Calculated properties

Compound, Symmetry, Theory, Result
Gd3Y5O12, P1, DFT (r2SCAN), ΔEf -3.81 eV/atom
Ge4Te3Se4, P-3, r2SCAN+rVV10, volume 27.9 Å3/atom